Ba2Cu2F2PSb in P4mm, tetragonal | SevenNet-l3i5 (machine-learned potential) | lowest q = 0 optical phonon frequency ν_opt (minus sign if imaginary): 31.67 cm^-1
Co3FeSi2 in C2/m, monoclinic, pressure: 10 GPa | PBEsol | largest Co–ligand distance in the first coordination shell: 3.031 angstrom | ΔV/V: -3.951 %
CoMn3Si2V2 in R3m, rhombohedral | MACE-MPA-0 (machine-learned potential) | E_f: -0.54 eV per atom
magnesium orthogermanate (Mg2GeO4) in I-42d, tetragonal | SevenNet-l3i5 (machine-learned potential) | polycrystalline shear modulus in the Voigt-Reuss-Hill approximation: 38.70 GPa | E_VRH: 102.2 GPa | stiffness matrix element C11: 117.9 GPa | stiffness matrix element C12: 82.53 GPa | stiffness matrix element C13: 76.94 GPa | stiffness matrix element C33: 143.2 GPa; vs lab value: Mg2GeO4 (spinel, Fd-3m): shear modulus 110 GPa (single crystal, 298 K)